[HSE06 hybrid DFT] ZnPbF₆ [R-3]: calculated minimum direct band gap = 4.190 eV